crystal	space group	theory	HSE06 spin splitting at the valence band maximum [meV]	valence-band-edge valley splitting calculated with HSE06 [meV]
TlOH	R3m	HSE06 with spin-orbit coupling	28	28